Relaxed structures from a DFT study of Pb on Ge's site at the 30° Shockley partial in Ge (Fd-3m)

They can include metastable forms and reference structures, such as a clean host or a free molecule. Learned potentials proposed many of the starting structures, and made any amorphous part.

The defect in the dipole's cell (Ge575Pb), relaxed in r2SCAN:
576
Lattice="21.4749 -19.7064 0.976 20.3655 19.7064 -0.8394 0 0 16.0607" pbc="T T T"
Ge 12.523 9.401 -0.325
Ge 28.771 10.253 -0.281
Ge 17.225 6.143 -0.162
Ge 26.492 6.966 -0.191
Ge 26.471 9.415 -0.199
Ge 14.857 10.23 -0.21
Ge 14.885 12.701 -0.185
Ge 21.94 2.861 -0.055
Ge 17.278 3.685 -0.095
Ge 24.242 3.688 -0.083
Ge 24.187 6.141 -0.138
Ge 19.546 6.959 -0.135
Ge 19.527 9.417 -0.147
Ge 21.846 10.234 -0.145
Ge 21.855 12.693 -0.112
Ge 17.227 13.515 -0.118
Ge 24.17 13.514 -0.142
Ge 24.209 15.971 -0.074
Ge 17.31 15.976 -0.026
Ge 19.641 16.808 -0.01
Ge 19.743 -0.417 0.084
Ge 15.199 0.401 0.071
Ge 22.04 0.405 0.06
Ge 12.935 -0.432 0.152
Ge 12.969 -2.903 0.285
Ge 26.857 -2.862 0.276
Ge 29.328 -6.95 0.426
Ge 10.748 -6.304 0.459
Ge 31.663 -6.092 0.526
Ge 10.742 -3.898 0.458
Ge 31.664 -3.59 0.49
Ge 8.411 -7.023 0.584
Ge 6.145 -2.896 0.703
Ge 34.044 -2.827 0.886
Ge 6.205 -0.41 0.879
Ge 3.949 0.429 0.978
Ge 41.303 -0.425 1.117
Ge 39.02 0.42 1.179
Ge 4.234 2.887 1.204
Ge 34.267 -0.378 1.349
Ge 6.604 3.687 1.282
Ge 6.649 6.155 1.368
Ge 34.563 3.774 1.499
Ge 34.584 6.211 1.541
Ge 8.999 6.939 1.58
Ge 11.35 10.266 1.641
Ge 32.257 3.003 1.716
Ge 29.957 7.012 1.67
Ge 29.943 9.45 1.694
Ge 9.601 -0.655 1.793
Ge 11.436 2.806 1.753
Ge 13.757 3.662 1.834
Ge 13.716 6.126 1.751
Ge 27.662 6.167 1.807
Ge 16.043 6.955 1.83
Ge 16.033 9.42 1.811
Ge 25.313 10.23 1.818
Ge 25.315 12.679 1.845
Ge 18.457 2.861 1.936
Ge 25.413 2.871 1.925
Ge 20.768 3.681 1.94
Ge 27.702 3.717 1.863
Ge 20.712 6.137 1.882
Ge 23.024 6.957 1.871
Ge 23.003 9.41 1.859
Ge 18.361 10.235 1.858
Ge 18.379 12.697 1.893
Ge 20.706 13.517 1.907
Ge 30.089 -0.388 2.012
Ge 25.545 0.414 2.015
Ge 20.767 15.975 1.987
Ge 23.086 16.807 1.962
Ge 16.285 -0.424 2.131
Ge 23.246 -0.415 2.058
Ge 11.75 0.38 2.133
Ge 18.583 0.407 2.089
Ge 18.77 -16.814 2.196
Ge 21.091 -15.984 2.174
Ge 21.14 -13.526 2.248
Ge 21.056 -3.69 2.21
Ge 16.417 -2.879 2.222
Ge 23.363 -2.87 2.216
Ge 16.527 -12.686 2.307
Ge 23.466 -12.707 2.264
Ge 16.525 -10.237 2.332
Ge 23.481 -10.245 2.295
Ge 18.836 -9.419 2.292
Ge 25.811 -9.431 2.343
Ge 18.811 -6.966 2.279
Ge 25.797 -6.967 2.321
Ge 14.172 -6.167 2.345
Ge 21.123 -6.146 2.267
Ge 14.126 -3.713 2.29
Ge 28.079 -3.677 2.316
Ge 28.126 -6.144 2.403
Ge 9.584 -3.012 2.432
Ge 30.402 -2.817 2.409
Ge 32.24 0.646 2.355
Ge 30.495 -10.281 2.511
Ge 11.896 -9.46 2.456
Ge 11.882 -7.022 2.479
Ge 32.845 -6.951 2.572
Ge 7.257 -6.218 2.611
Ge 7.281 -3.779 2.655
Ge 35.193 -6.164 2.785
Ge 7.581 0.375 2.802
Ge 35.241 -3.695 2.876
Ge 37.614 -2.895 2.952
Ge 2.836 -0.426 2.981
Ge 0.553 0.418 3.043
Ge 37.897 -0.436 3.177
Ge 35.64 0.401 3.276
Ge 7.803 2.823 3.271
Ge 35.699 2.887 3.45
Ge 10.178 6.079 3.624
Ge 33.428 7.014 3.568
Ge 10.174 3.582 3.686
Ge 31.097 3.888 3.69
Ge 31.091 6.294 3.691
Ge 12.514 6.935 3.726
Ge 12.517 9.421 3.68
Ge 28.789 10.237 3.733
Ge 26.5 6.98 3.82
Ge 26.476 9.427 3.816
Ge 14.853 10.241 3.804
Ge 14.874 12.714 3.834
Ge 14.953 2.845 3.883
Ge 28.866 2.897 3.861
Ge 17.272 3.676 3.923
Ge 24.247 3.688 3.929
Ge 17.22 6.137 3.855
Ge 24.197 6.144 3.876
Ge 19.542 6.955 3.882
Ge 19.528 9.413 3.867
Ge 21.847 10.234 3.87
Ge 21.864 12.692 3.9
Ge 17.216 13.519 3.902
Ge 24.182 13.514 3.871
Ge 24.237 15.973 3.935
Ge 28.9 0.426 3.99
Ge 21.945 2.864 3.958
Ge 17.271 15.981 3.987
Ge 19.611 16.808 4.005
Ge 19.788 -0.414 4.086
Ge 26.636 -0.411 4.073
Ge 15.075 0.395 4.12
Ge 22.085 0.41 4.061
Ge 22.223 -16.816 4.174
Ge 17.636 -15.979 4.227
Ge 24.562 -15.986 4.196
Ge 17.585 -3.698 4.231
Ge 24.552 -3.694 4.241
Ge 19.883 -2.869 4.202
Ge 12.767 -0.459 4.231
Ge 17.672 -13.522 4.294
Ge 24.621 -13.525 4.275
Ge 19.988 -12.702 4.265
Ge 26.961 -12.714 4.341
Ge 19.993 -10.243 4.296
Ge 15.366 -9.422 4.35
Ge 22.313 -9.426 4.299
Ge 15.344 -6.973 4.341
Ge 22.29 -6.968 4.284
Ge 17.648 -6.151 4.287
Ge 24.611 -6.153 4.312
Ge 12.971 -2.906 4.308
Ge 26.867 -2.861 4.281
Ge 13.067 -10.263 4.432
Ge 26.987 -10.244 4.365
Ge 29.335 -6.947 4.437
Ge 29.327 -9.432 4.488
Ge 10.7 -6.174 4.484
Ge 31.674 -6.095 4.539
Ge 10.684 -3.711 4.491
Ge 31.687 -3.6 4.464
Ge 8.408 -7.022 4.601
Ge 6.193 -2.926 4.708
Ge 6.405 -0.459 4.824
Ge 34.077 -2.856 4.884
Ge 4.104 0.408 4.942
Ge 32.31 0.64 4.92
Ge 41.231 -0.426 5.174
Ge 38.944 0.415 5.249
Ge 4.258 2.878 5.207
Ge 34.447 -0.421 5.256
Ge 6.619 3.679 5.277
Ge 6.659 6.149 5.372
Ge 34.585 3.778 5.478
Ge 34.592 6.215 5.548
Ge 32.29 2.991 5.597
Ge 9.004 6.937 5.589
Ge 29.952 7.018 5.738
Ge 29.943 9.454 5.738
Ge 11.348 10.268 5.657
Ge 11.405 2.788 5.782
Ge 13.74 3.643 5.849
Ge 13.706 6.112 5.762
Ge 27.656 6.17 5.822
Ge 16.035 6.948 5.844
Ge 16.03 9.415 5.821
Ge 25.312 10.227 5.836
Ge 30.26 -0.36 5.915
Ge 18.462 2.862 5.95
Ge 25.407 2.872 5.945
Ge 27.695 3.721 5.857
Ge 20.715 6.138 5.896
Ge 23.027 6.956 5.883
Ge 23.002 9.409 5.874
Ge 18.361 10.23 5.87
Ge 18.384 12.691 5.9
Ge 25.309 12.675 5.868
Ge 20.711 13.515 5.915
Ge 20.772 3.682 5.954
Ge 20.776 15.974 5.982
Ge 23.098 16.808 5.961
Ge 16.324 -0.425 6.099
Ge 23.216 -0.416 6.103
Ge 18.612 0.408 6.072
Ge 25.505 0.416 6.074
Ge 18.755 -16.817 6.219
Ge 21.081 -15.984 6.196
Ge 21.051 -3.692 6.22
Ge 16.423 -2.879 6.232
Ge 23.356 -2.871 6.22
Ge 21.134 -13.525 6.267
Ge 16.532 -12.683 6.315
Ge 23.461 -12.702 6.282
Ge 16.526 -10.234 6.346
Ge 23.481 -10.24 6.311
Ge 18.837 -9.419 6.309
Ge 18.809 -6.966 6.298
Ge 25.804 -6.959 6.335
Ge 21.12 -6.148 6.284
Ge 14.133 -3.716 6.313
Ge 28.096 -3.659 6.322
Ge 11.575 0.353 6.256
Ge 11.896 -9.463 6.443
Ge 25.813 -9.425 6.36
Ge 11.886 -7.027 6.443
Ge 14.178 -6.169 6.354
Ge 28.136 -6.132 6.411
Ge 30.434 -2.8 6.371
Ge 30.496 -10.282 6.524
Ge 32.838 -6.949 6.596
Ge 7.25 -6.224 6.634
Ge 9.552 -3.001 6.583
Ge 7.258 -3.788 6.705
Ge 35.183 -6.158 6.814
Ge 35.224 -3.687 6.916
Ge 2.905 -0.424 6.934
Ge 7.394 0.411 6.927
Ge 37.589 -2.885 6.979
Ge 0.619 0.418 7.008
Ge 37.744 -0.415 7.243
Ge 9.53 -0.649 7.258
Ge 7.766 2.844 7.305
Ge 35.44 0.45 7.358
Ge 35.655 2.917 7.473
Ge 10.168 6.079 7.642
Ge 33.432 7.015 7.579
Ge 10.155 3.586 7.706
Ge 31.155 3.701 7.689
Ge 31.14 6.164 7.697
Ge 12.511 6.92 7.736
Ge 12.524 9.398 7.681
Ge 26.492 6.965 7.839
Ge 26.471 9.414 7.833
Ge 14.856 10.233 7.816
Ge 28.772 10.253 7.75
Ge 14.882 12.705 7.844
Ge 29.049 0.48 7.918
Ge 14.965 2.849 7.895
Ge 28.857 2.918 7.857
Ge 17.279 3.685 7.936
Ge 24.242 3.688 7.947
Ge 17.225 6.144 7.868
Ge 24.187 6.141 7.893
Ge 19.546 6.959 7.897
Ge 19.526 9.417 7.883
Ge 21.846 10.234 7.886
Ge 21.855 12.693 7.918
Ge 17.225 13.516 7.907
Ge 24.17 13.515 7.889
Ge 26.753 -0.405 8.049
Ge 21.94 2.861 7.976
Ge 17.309 15.977 7.975
Ge 24.209 15.971 7.956
Ge 19.641 16.808 8.003
Ge 19.743 -0.417 8.115
Ge 15.199 0.401 8.102
Ge 22.04 0.405 8.09
Ge 22.238 -16.817 8.179
Ge 17.615 -15.982 8.247
Ge 24.576 -15.989 8.199
Ge 17.583 -3.695 8.249
Ge 24.54 -3.689 8.241
Ge 19.884 -2.872 8.22
Ge 12.935 -0.432 8.183
Ge 17.661 -13.523 8.311
Ge 24.627 -13.528 8.282
Ge 19.98 -12.704 8.283
Ge 19.993 -10.245 8.311
Ge 22.313 -9.426 8.315
Ge 22.295 -6.967 8.298
Ge 17.639 -6.15 8.304
Ge 24.617 -6.149 8.324
Ge 12.969 -2.903 8.317
Ge 26.851 -2.861 8.271
Ge 26.967 -12.724 8.35
Ge 26.987 -10.252 8.378
Ge 13.05 -10.245 8.447
Ge 15.361 -9.429 8.366
Ge 15.333 -6.978 8.359
Ge 29.325 -9.436 8.502
Ge 29.326 -6.951 8.451
Ge 10.748 -6.304 8.491
Ge 10.742 -3.898 8.49
Ge 31.663 -3.589 8.452
Ge 8.411 -7.023 8.616
Ge 31.66 -6.092 8.562
Ge 6.145 -2.896 8.733
Ge 34.039 -2.83 8.925
Ge 6.205 -0.411 8.909
Ge 3.949 0.427 9.008
Ge 41.3 -0.425 9.14
Ge 39.017 0.42 9.203
Ge 4.233 2.885 9.234
Ge 6.603 3.684 9.312
Ge 34.263 -0.38 9.384
Ge 6.647 6.15 9.398
Ge 34.561 3.775 9.523
Ge 34.583 6.212 9.568
Ge 8.997 6.933 9.608
Ge 32.257 2.999 9.749
Ge 29.958 7.01 9.703
Ge 29.944 9.449 9.726
Ge 11.36 10.234 9.654
Ge 9.601 -0.655 9.824
Ge 11.435 2.807 9.783
Ge 13.714 6.13 9.777
Ge 27.665 6.159 9.835
Ge 16.03 9.421 9.839
Ge 25.313 10.229 9.85
Ge 13.756 3.665 9.861
Ge 27.708 3.706 9.887
Ge 20.712 6.137 9.914
Ge 16.041 6.957 9.859
Ge 23.025 6.956 9.902
Ge 23.002 9.41 9.89
Ge 18.359 10.237 9.887
Ge 18.378 12.699 9.92
Ge 25.314 12.678 9.876
Ge 20.704 13.518 9.935
Ge 30.06 -0.333 10.007
Ge 25.548 0.414 10.043
Ge 18.457 2.862 9.968
Ge 25.415 2.869 9.954
Ge 20.769 3.681 9.972
Ge 20.759 15.977 10.01
Ge 23.081 16.807 9.989
Ge 23.249 -0.417 10.087
Ge 18.585 0.407 10.12
Ge 18.768 -16.814 10.222
Ge 21.09 -15.985 10.202
Ge 21.064 -3.69 10.237
Ge 23.375 -2.871 10.239
Ge 16.286 -0.422 10.163
Ge 11.749 0.38 10.163
Ge 21.139 -13.527 10.277
Ge 16.526 -12.686 10.336
Ge 23.465 -12.709 10.293
Ge 23.479 -10.248 10.325
Ge 18.837 -9.419 10.322
Ge 18.812 -6.965 10.309
Ge 21.125 -6.146 10.297
Ge 14.128 -3.713 10.322
Ge 28.028 -3.681 10.315
Ge 16.42 -2.878 10.255
Ge 30.295 -2.751 10.263
Ge 16.525 -10.237 10.362
Ge 25.808 -9.435 10.373
Ge 25.796 -6.97 10.351
Ge 14.173 -6.167 10.376
Ge 28.126 -6.15 10.43
Ge 32.236 0.639 10.388
Ge 30.494 -10.287 10.539
Ge 11.896 -9.461 10.487
Ge 11.882 -7.023 10.511
Ge 9.583 -3.012 10.464
Ge 32.857 -6.997 10.586
Ge 7.256 -6.218 10.643
Ge 7.279 -3.78 10.686
Ge 35.195 -6.166 10.821
Ge 7.58 0.373 10.833
Ge 35.29 -3.693 10.894
Ge 37.647 -2.895 10.962
Ge 2.833 -0.427 11.009
Ge 0.549 0.415 11.07
Ge 37.901 -0.433 11.203
Ge 35.651 0.425 11.293
Ge 7.801 2.821 11.302
Ge 35.706 2.904 11.473
Ge 33.43 7.011 11.598
Ge 10.173 3.58 11.716
Ge 31.1 3.883 11.724
Ge 10.177 6.077 11.654
Ge 31.093 6.29 11.723
Ge 12.518 9.413 11.711
Ge 12.514 6.93 11.757
Ge 26.477 9.421 11.846
Ge 14.854 10.236 11.835
Ge 28.789 10.236 11.764
Ge 14.95 2.85 11.914
Ge 28.867 2.897 11.895
Ge 17.218 6.138 11.885
Ge 24.198 6.141 11.906
Ge 19.54 6.956 11.912
Ge 26.503 6.971 11.851
Ge 19.525 9.415 11.897
Ge 21.845 10.235 11.9
Ge 14.88 12.709 11.865
Ge 21.861 12.694 11.93
Ge 17.219 13.52 11.933
Ge 24.18 13.515 11.901
Ge 28.9 0.427 12.027
Ge 21.949 2.862 11.988
Ge 17.271 3.678 11.953
Ge 24.251 3.685 11.96
Ge 17.277 15.982 12.016
Ge 24.229 15.973 11.966
Ge 19.614 16.807 12.035
Ge 19.793 -0.414 12.117
Ge 26.635 -0.409 12.105
Ge 22.09 0.408 12.093
Ge 22.219 -16.82 12.203
Ge 24.557 -15.993 12.226
Ge 19.893 -2.87 12.233
Ge 15.074 0.399 12.151
Ge 17.643 -15.973 12.255
Ge 17.675 -13.518 12.324
Ge 24.614 -13.534 12.305
Ge 19.99 -12.699 12.295
Ge 19.995 -10.242 12.326
Ge 22.314 -9.425 12.329
Ge 22.292 -6.967 12.314
Ge 17.65 -6.151 12.317
Ge 24.614 -6.153 12.343
Ge 17.592 -3.697 12.261
Ge 24.556 -3.695 12.273
Ge 12.971 -2.905 12.338
Ge 26.869 -2.857 12.313
Ge 12.767 -0.458 12.262
Ge 26.952 -12.73 12.371
Ge 26.973 -10.265 12.395
Ge 15.367 -9.423 12.38
Ge 15.345 -6.973 12.371
Pb 31.712 -3.576 12.445
Ge 13.068 -10.265 12.463
Ge 29.308 -9.464 12.519
Ge 29.312 -6.99 12.469
Ge 10.7 -6.175 12.515
Ge 10.684 -3.712 12.522
Ge 8.407 -7.023 12.632
Ge 31.674 -6.263 12.574
Ge 6.188 -2.926 12.739
Ge 34.266 -2.797 12.942
Ge 6.402 -0.46 12.854
Ge 4.1 0.406 12.972
Ge 32.315 0.618 12.958
Ge 41.231 -0.426 13.205
Ge 4.255 2.875 13.237
Ge 34.494 -0.371 13.295
Ge 38.946 0.416 13.279
Ge 6.616 3.675 13.308
Ge 6.656 6.144 13.403
Ge 34.587 3.775 13.509
Ge 32.292 2.978 13.628
Ge 34.592 6.212 13.579
Ge 9.002 6.931 13.622
Ge 11.355 10.238 13.704
Ge 11.404 2.789 13.813
Ge 13.703 6.118 13.798
Ge 29.952 7.017 13.769
Ge 29.943 9.453 13.768
Ge 13.738 3.647 13.882
Ge 27.7 3.711 13.899
Ge 20.715 6.138 13.925
Ge 27.658 6.163 13.856
Ge 16.034 6.948 13.876
Ge 23.027 6.955 13.912
Ge 16.029 9.414 13.853
Ge 23.001 9.409 13.903
Ge 18.359 10.231 13.902
Ge 25.312 10.225 13.865
Ge 18.383 12.693 13.933
Ge 25.308 12.674 13.897
Ge 20.71 13.516 13.947
Ge 30.248 -0.343 13.976
Ge 18.462 2.862 13.979
Ge 25.41 2.87 13.979
Ge 20.772 3.682 13.983
Ge 20.769 15.975 14.02
Ge 23.092 16.808 13.995
Ge 16.324 -0.424 14.128
Ge 23.221 -0.418 14.136
Ge 18.613 0.408 14.101
Ge 25.51 0.414 14.111
Ge 18.755 -16.815 14.249
Ge 21.081 -15.984 14.226
Ge 21.134 -13.525 14.297
Ge 16.532 -12.683 14.346
Ge 23.46 -12.703 14.313
Ge 23.48 -10.241 14.342
Ge 18.838 -9.418 14.339
Ge 18.81 -6.965 14.328
Ge 21.122 -6.147 14.315
Ge 14.134 -3.716 14.342
Ge 21.06 -3.691 14.254
Ge 16.425 -2.879 14.26
Ge 23.369 -2.872 14.259
Ge 11.574 0.354 14.286
Ge 16.527 -10.234 14.377
Ge 25.811 -9.428 14.39
Ge 25.805 -6.96 14.367
Ge 14.178 -6.169 14.384
Ge 28.139 -6.135 14.445
Ge 28.067 -3.66 14.377
Ge 11.897 -9.465 14.474
Ge 11.887 -7.029 14.473
Ge 30.358 -2.752 14.546
Ge 30.494 -10.291 14.557
Ge 32.849 -6.992 14.644
Ge 9.55 -3.001 14.612
Ge 7.248 -6.224 14.663
Ge 7.256 -3.788 14.735
Ge 35.189 -6.166 14.843
Ge 35.281 -3.695 14.977
Ge 37.625 -2.887 15.031
Ge 2.902 -0.424 14.967
Ge 0.617 0.417 15.041
Ge 7.392 0.411 14.957
Ge 9.529 -0.649 15.287
Ge 37.756 -0.414 15.279
Ge 7.765 2.844 15.336
Ge 35.462 0.472 15.403
Ge 35.664 2.932 15.511
Ge 33.433 7.012 15.611
Ge 10.155 3.586 15.739
Ge 31.155 3.7 15.718
Ge 10.168 6.079 15.676
Ge 31.14 6.163 15.726
Ge 12.51 6.922 15.78
Ge 14.965 2.849 15.926
Ge 28.858 2.916 15.91
Ge 29.058 0.475 15.989
Ge 26.758 -0.407 16.09
Ge 22.237 -16.817 16.211
Ge 24.575 -15.989 16.23
Ge 19.884 -2.872 16.25
Ge 17.623 -15.976 16.28
Ge 17.665 -13.519 16.343
Ge 24.627 -13.528 16.313
Ge 19.983 -12.701 16.314
Ge 19.995 -10.243 16.342
Ge 22.314 -9.424 16.346
Ge 22.296 -6.965 16.329
Ge 17.639 -6.151 16.334
Ge 17.583 -3.695 16.278
Ge 24.544 -3.688 16.294
Ge 26.967 -12.724 16.381
Ge 26.988 -10.251 16.409
Ge 15.361 -9.429 16.396
Ge 15.333 -6.979 16.389
Ge 24.618 -6.148 16.357
Ge 13.051 -10.247 16.478
Ge 29.325 -9.436 16.533
